Relaxed structures from a DFT study of an ordered monolayer of the aminosilane C10H12F5NSi (O-H* + R-SiMe2(NMe2) → O-SiMe2R* + HNMe2, R = pentafluorophenyl) on β-Si3N4(0001) with 6.0 OH and 6.0 NH per nm²; 2 molecules per nm², 1 per cell

They can include metastable forms, forms that only their symmetry keeps from distorting, and reference structures, such as a clean host or a free molecule. Many lattices were held, and may come from another functional. Learned potentials proposed many of the starting structures, and made any amorphous part.

A slab (8 C, 5 F, 17 H, 20 N, 3 O and 16 Si atoms), relaxed in rev-vdW-DF2 with the first 20 atoms held:
69
Lattice="6.5791 3.7984 0 -6.5791 3.7984 0 0 0 36" pbc="T T F"
H 1.971 1.461 1
H 4.328 4.775 1
H 0.28 5.159 1
H -0.657 2.727 1.36
H -3.89 3.005 1.359
H -2.033 5.664 1.36
Si 1.52 2.207 2.197
N -0.203 2.392 2.197
N -4.406 2.779 2.197
N 2.193 3.798 2.197
Si 3.908 4.011 2.197
Si 1.152 5.177 2.197
N -1.97 6.225 2.197
N 1.97 1.372 3.649
Si -1.152 2.42 3.649
Si -3.908 3.586 3.649
N -2.193 3.798 3.649
N 4.406 4.818 3.649
N 0.203 5.205 3.649
Si -1.52 5.389 3.649
Si 1.51 2.205 5.115
N -0.221 2.396 5.116
N -4.397 2.791 5.109
N 2.196 3.799 5.135
Si 3.918 4.004 5.113
Si 1.154 5.186 5.109
N -1.969 6.206 5.108
N 1.946 1.378 6.583
Si -1.159 2.406 6.594
Si -3.924 3.591 6.588
N 4.426 4.786 6.579
N 0.211 5.205 6.565
Si -1.51 5.388 6.58
N -2.197 3.797 6.689
N -0.181 2.409 8.038
N -4.421 2.713 7.968
Si 1.141 5.152 8.041
N -2.014 6.238 8.006
Si 1.533 2.197 8.06
Si 3.883 4.03 8.057
N 2.182 3.79 8.185
H -2.501 5.595 8.644
H -0.465 3.177 8.667
H -3.807 2.853 8.774
H -1.308 1.451 9.242
O 2.099 1.356 9.34
H -0.595 5.759 9.252
O 4.367 4.873 9.387
O 0.14 5.104 9.358
H -1.994 4.319 10.807
H -3.006 2.859 10.951
Si -4.431 4.871 10.979
H -0.281 0.539 11.111
H 0.737 6.679 11.151
C -2.882 3.899 11.301
C -5.927 3.92 11.508
C 2.2 2.748 11.883
F 4.576 2.786 11.938
F -0.173 2.913 11.891
C 3.391 3.341 12.297
C 1.034 3.399 12.281
H -2.654 3.86 12.379
H -6.018 3.901 12.606
C 1.028 4.535 13.084
C 3.439 4.486 13.088
F -1.962 1.219 13.483
F -0.13 5.105 13.482
C 2.245 5.083 13.485
F 2.268 6.192 14.253

A slab (8 C, 5 F, 17 H, 20 N, 3 O and 16 Si atoms), relaxed in rev-vdW-DF2 with the first 20 atoms held:
69
Lattice="6.5791 3.7984 0 -6.5791 3.7984 0 0 0 36" pbc="T T F"
H 1.971 1.461 1
H 4.328 4.775 1
H 0.28 5.159 1
H -0.657 2.727 1.36
H -3.89 3.005 1.359
H -2.033 5.664 1.36
Si 1.52 2.207 2.197
N -0.203 2.392 2.197
N -4.406 2.779 2.197
N 2.193 3.798 2.197
Si 3.908 4.011 2.197
Si 1.152 5.177 2.197
N -1.97 6.225 2.197
N 1.97 1.372 3.649
Si -1.152 2.42 3.649
Si -3.908 3.586 3.649
N -2.193 3.798 3.649
N 4.406 4.818 3.649
N 0.203 5.205 3.649
Si -1.52 5.389 3.649
Si 1.508 2.202 5.113
N -0.22 2.401 5.108
N -4.393 2.792 5.116
N 2.192 3.796 5.135
Si 3.914 4.005 5.109
Si 1.155 5.187 5.115
N -1.964 6.21 5.109
N 1.932 1.37 6.579
Si -1.158 2.412 6.58
Si -3.916 3.6 6.594
N 4.403 4.811 6.565
N 0.22 5.224 6.583
Si -1.507 5.401 6.588
N -2.192 3.803 6.689
N -0.17 2.423 8.006
N -4.402 2.751 8.038
Si 3.891 4.033 8.04
N -2.019 6.271 7.969
Si 1.549 2.219 8.057
Si 1.136 5.171 8.06
N 2.191 3.813 8.185
H -0.484 3.166 8.646
H -3.595 2.612 8.667
H -2.209 5.669 8.773
H -4.667 4.205 9.241
H -1.296 1.434 9.255
O 0.124 5.103 9.339
O 2.038 1.378 9.387
O 4.347 4.926 9.358
H -1.831 3.365 10.81
H -2.598 4.968 10.956
Si -0.144 5.208 10.978
H 5.407 3.623 11.149
H -5.98 3.784 11.099
C -1.756 4.345 11.305
C -0.225 6.98 11.502
F 0.146 2.25 11.934
F -3.975 2.516 11.892
C 1.287 4.334 11.881
C 1.213 3.005 12.295
C 2.429 5.025 12.282
H -1.9 4.167 12.383
H -0.19 7.072 12.599
C 2.184 2.396 13.085
C 3.42 4.468 13.084
F -2.092 1.394 13.483
C 3.294 3.139 13.484
F -4.516 4.909 13.48
F 4.245 2.57 14.252

A slab (8 C, 5 F, 17 H, 20 N, 3 O and 16 Si atoms), relaxed in rev-vdW-DF2 with the first 20 atoms held:
69
Lattice="6.5791 3.7984 0 -6.5791 3.7984 0 0 0 36" pbc="T T F"
H 1.971 1.461 1
H 4.328 4.775 1
H 0.28 5.159 1
H -0.657 2.727 1.36
H -3.89 3.005 1.359
H -2.033 5.664 1.36
Si 1.52 2.207 2.197
N -0.203 2.392 2.197
N -4.406 2.779 2.197
N 2.193 3.798 2.197
Si 3.908 4.011 2.197
Si 1.152 5.177 2.197
N -1.97 6.225 2.197
N 1.97 1.372 3.649
Si -1.152 2.42 3.649
Si -3.908 3.586 3.649
N -2.193 3.798 3.649
N 4.406 4.818 3.649
N 0.203 5.205 3.649
Si -1.52 5.389 3.649
Si 1.509 2.205 5.116
N -0.221 2.396 5.116
N -4.397 2.791 5.109
N 2.195 3.799 5.137
Si 3.918 4.004 5.113
Si 1.154 5.185 5.11
N -1.968 6.208 5.107
N 1.941 1.379 6.587
Si -1.164 2.409 6.591
Si -3.924 3.593 6.587
N 4.426 4.786 6.581
N 0.214 5.204 6.567
Si -1.508 5.388 6.575
N -2.199 3.801 6.68
N -0.188 2.423 8.033
N -4.411 2.709 7.963
Si 1.144 5.157 8.047
N -2.021 6.234 8.002
Si 1.523 2.197 8.063
Si 3.883 4.033 8.061
N 2.181 3.788 8.197
H -2.506 5.581 8.631
H -0.477 3.186 8.665
H -3.877 2.925 8.806
H -1.277 1.43 9.234
H -0.6 5.789 9.21
O 2.034 1.326 9.351
O 4.399 4.855 9.393
O 0.14 5.147 9.361
H -2.652 3.303 10.795
Si 2.273 1.371 11.003
H -1.855 4.887 11.002
H 3.263 3.605 11.24
H 1.496 3.713 11.207
C -2.712 4.269 11.319
C 2.337 3.123 11.593
F -0.506 2.437 11.867
C -5.749 4.268 11.861
F 1.989 5.991 11.932
C -0.313 1.154 12.271
C 0.919 6.741 12.288
H -2.579 4.056 12.392
H 2.311 3.177 12.693
C 5.291 4.398 13.095
C -0.038 6.134 13.098
F 0.097 4.853 13.506
F 4.226 5.121 13.503
C -1.147 6.873 13.507
F -2.082 6.306 14.296
